Calculated properties

transition-state theory on PBEsol gives a single Ru adatom at a B step (with a triangular microfacet) of Ru(0001), with Ag in every third edge site (remark: the same calculation in r2SCAN+rVV10 missed its lab check on barriers; the adatom is metastable, as it's lower once it enters or rearranges the surface; functionals disagree on its spin; the added element's arrangement is assumed) a single-path rate of terrace migration by hopping at 25 °C of 0.016 s⁻¹, a single-path rate of terrace migration by hopping at 100 °C of 12 s⁻¹, a single-path rate of terrace migration by hopping at 250 °C of 23000 s⁻¹ and a single-path rate of terrace migration by hopping at 400 °C of 1.5e+06 s⁻¹.
transition-state theory on RPBE with r²SCAN+rVV10's prefactor gives an isolated Cu adatom at an Ge-alloyed A-type step edge on Cu(111) (Ge in alternate edge sites) (remark: the same calculation in r2SCAN+rVV10 missed its lab check on barriers; the added element's arrangement is assumed; only a scale, as the barrier is under 3 kT) a single-path rate of terrace migration by hopping at 25 °C of 1e+11 s⁻¹, a single-path rate of terrace migration by hopping at 100 °C of 1.9e+11 s⁻¹, a single-path rate of terrace migration by hopping at 250 °C of 3.7e+11 s⁻¹ and a single-path rate of terrace migration by hopping at 400 °C of 5.4e+11 s⁻¹.
transition-state theory on RPBE with PBEsol's prefactor predicts that a single Rh adatom at a B step (with a triangular microfacet), with Al in every second site of its edge, of Rh(111) (remark: the same calculation in r2SCAN+rVV10 missed its lab check on barriers; the adatom is metastable, as it's lower once it enters or rearranges the surface; the added element's arrangement is assumed; only a scale, as the barrier is under 3 kT) has a single-path rate of terrace migration by hopping at 400 °C of 1.4e+11 s⁻¹.
transition-state theory on RPBE with PBEsol's prefactor predicts that a single Al adatom at an A step (with a square microfacet) of Pt(111) (remark: the same calculation in r2SCAN+rVV10 missed its lab check on barriers) has a single-path rate of terrace migration by hopping at 25 °C of 7.2e+08 s⁻¹, a single-path rate of terrace migration by hopping at 100 °C of 4.2e+09 s⁻¹, a single-path rate of terrace migration by hopping at 250 °C of 3.1e+10 s⁻¹ and a single-path rate of terrace migration by hopping at 400 °C of 9.4e+10 s⁻¹.